DFT results

Q: What does PBEsol ΔSCF on HSE06 geometries give for an As atom (bonded to 4 Ga at 2.46 Å; 9.2 Å into the GaAs from the interface) in a stack of pseudomorphic AlAs on GaAs(001) (remark: atoms' shifts narrowly missed their lab check; one small model of the interface)?
A: The As 3d core-level shift with respect to the mean binding energy in the GaAs interior is 0.00 eV, the As 3d XPS shift (initial-state part, referenced to the average peak position inside the GaAs) is 0.00 eV and the core-hole screening contribution to the As 3d shift with respect to the average line in the interior of the GaAs is 0.00 eV.

Q: What does PBEsol ΔSCF on r2SCAN geometries give for the arsenic-tin pair (AsSi–SnSi) in silicon-I (charge +1, atom: As with 3 Si at 2.40 Å and 1 Sn at 2.61 Å, part of the defect) (remark: such values missed their lab check; one k-point can split like atoms by about 0.3 eV)?
A: The As 3d core-level shift with respect to As_Si in the +1 charge state is -0.17 eV.

Task: estimate the PBEsol ΔSCF on r2SCAN geometries result for the silicon-hydrogen pair ($\mathrm{Si_{As}}$–$\mathrm{H_{i}}$) in zinc-blende gallium arsenide (charge 0, atom: As with 4 Ga at 2.41 to 2.47 Å, 3.2 Å from the defect) (remark: such values missed their lab check; one k-point can split like atoms by about 0.3 eV).
Answer: change in arsenic 3d binding energy from its perfect-crystal value 0.12 eV

Q: What does HSE06 ΔSCF give for an As atom (bonded to 2 Ga at 2.43 to 2.52 Å and 2 In at 2.64 to 2.66 Å; 4.0 Å from the defect's centre; 4.9 Å into the In0.5Ga0.5As from the interface) at an As vacancy (charge +1; 4.8 Å into the In0.5Ga0.5As from the interface) in a stack of Al$_{2}$O$_{3}$/In$_{0.5}$Ga$_{0.5}$As(001) stack (cation-terminated substrate) (remark: atoms' shifts narrowly missed their lab check; one small model of the interface; the alloy is an ordered stand-in)?
A: The As 3d binding energy shift with respect to the same atom without the defect is 0.45 eV.

Q: What does HSE06 ΔSCF on r2SCAN geometries give for O on As's site in zinc-blende AlAs (space group F-43m) (charge -1, atom: As with 4 Al at 2.45 to 2.86 Å, 3.4 Å from the defect) (remark: such values missed their lab check)?
A: The change in arsenic 3d binding energy from its perfect-crystal value is -0.61 eV.

Task: estimate the HSE06 ΔSCF on r2SCAN geometries result for the arsenic-magnesium pair (AsSi–MgSi) in low quartz (silica) (charge -1, atom: As with 4 O at 1.62 to 1.71 Å, part of the defect) (remark: such values missed their lab check).
Answer: As 3d core-level shift with respect to As_Si in the +1 charge state -2.43 eV

Task: estimate the r2SCAN ΔSCF result for an arsenic-on-boron antisite defect (AsB) in cubic boron arsenide (charge 0, atom: As with 4 As at 2.40 to 2.43 Å, part of the defect) (remark: such values missed their lab check).
Answer: change in arsenic 3d binding energy from its perfect-crystal value -0.30 eV, initial-state component of the arsenic 3d XPS chemical shift, referenced to the defect-free host 0.17 eV and final-state relaxation contribution to the As 3d BE shift from the perfect-lattice value -0.47 eV

Task: estimate the PBEsol ΔSCF on r2SCAN geometries result for As on N's site next to As on N's site in wurtzite GaN (space group P63mc) (charge +2, atom: As with 4 Ga at 2.31 to 2.49 Å and 1 As at 2.55 Å, part of the defect) (remark: such values missed their lab check; less sure, as charge may have moved towards the hole).
Answer: As 3d core-level shift with respect to As_Ga in the +2 charge state -2.92 eV

Task: estimate the r2SCAN ΔSCF on HSE06 geometries result for an As atom (bonded to 1 H at 1.55 Å and 2 Ga at 2.47 to 2.52 Å; 0.7 Å into the GaAs from the interface) in a stack of Al2O3 on As-terminated GaAs(001) (remark: atoms' shifts narrowly missed their lab check; one small model of the interface).
Answer: As 3d core-level shift with respect to the mean binding energy in the GaAs interior 0.25 eV

Task: estimate the HSE06 ΔSCF on r2SCAN geometries result for oxygen-site arsenic (AsO) in β-gallium(III) oxide (space group C2/m) (charge -1, on the O site with 3 Ga at 1.84 to 1.94 Å, atom: As with 5 Ga at 2.25 to 2.73 Å and 4 O at 2.82 to 2.85 Å, part of the defect) (remark: such values missed their lab check).
Answer: As 3d core-level shift with respect to As_Ga in the +2 charge state -6.88 eV

Q: What does HSE06 ΔSCF on r2SCAN geometries give for the arsenic-oxygen pair ($\mathrm{As_{Si}}$–$\mathrm{O_{i}}$) in 4H-silicon carbide (4H polytype, charge +1, on the Si site with 4 C at 1.88 to 1.89 Å and the C site with 4 Si at 1.88 to 1.90 Å, atom: As with 4 C at 1.89 to 1.93 Å, part of the defect) (remark: such values missed their lab check)?
A: The As 3d core-level shift with respect to As_Si in the +1 charge state is -0.15 eV.

Q: What does r2SCAN ΔSCF give for indium-site tin (SnIn) in CuAu-type In$_{0.5}$Ga$_{0.5}$As (In and Ga in alternate (001) planes (the real alloy is mostly random), charge +1, atom: As with 2 Ga at 2.52 Å, 1 Sn at 2.62 Å and 1 In at 2.65 Å, 2.6 Å from the defect) (remark: such values missed their lab check; one k-point can split like atoms by about 0.3 eV)?
A: The change in arsenic 3d binding energy from its perfect-crystal value is 0.51 eV, the initial-state component of the arsenic 3d XPS chemical shift, referenced to the defect-free host is 0.55 eV and the final-state relaxation contribution to the As 3d BE shift from the perfect-lattice value is -0.04 eV.